Calculated properties

HSE06 + spin-orbit coupling gives the Ge–Sn0.03125Ge0.96875 heterointerface, pseudomorphic on Si0.1875Ge0.8125(001) a conduction band step from Ge to Sn0.03125Ge0.96875 of -0.0422 eV, a valence band step from Sn0.03125Ge0.96875 to Ge of -0.0696 eV, a computed band gap of Ge of 0.710 eV and a computed band gap of Sn0.03125Ge0.96875 of 0.598 eV. a dielectric-dependent hybrid + spin-orbit coupling gives β-In0.25Ga1.75O3/β-AlGaO3 on β-Al0.25Ga1.75O3(001) a conduction band step from β-In0.25Ga1.75O3 to β-AlGaO3 of 1.13 eV, a computed band gap of β-In0.25Ga1.75O3 of 4.90 eV and a computed band gap of β-AlGaO3 of 6.11 eV.